DFT results

Cs2PdP2 (space group Cmcm) by r2SCAN+rVV10 => calculated electronic band gap 1.07 eV
copper vanadium telluride (Cu$_3$VTe$_4$) (space group I-4c2) by DFT-HSE06 => calculated electronic band gap 0.66 eV
bismuth fluoride (BiF$_3$) (space group R-3c) by DFT-HSE06 => calculated electronic band gap 4.19 eV
Cs$_3$Rb$_5$(SH)$_4$I$_4$ (space group R3m) by DFT-HSE06 => calculated electronic band gap 4.57 eV
B1 lanthanum monophosphide by DFT-HSE06 => calculated electronic band gap 0.13 eV
HgIn$_2$Te$_4$ (space group P2$_1$2$_1$2$_1$) by G0W0 with spin-orbit coupling => calculated electronic band gap 1.08 eV [experiment: HgIn2Te4 (phase not stated): band gap 0.9 eV (indirect)]
CdZn2(CN2)3 (space group F222) by DFT-HSE06 => calculated electronic band gap 3.81 eV
Pb$_7$Mn$_2$Si$_6$O$_{21}$ (space group R32) by DFT-HSE06 => calculated electronic band gap 3.59 eV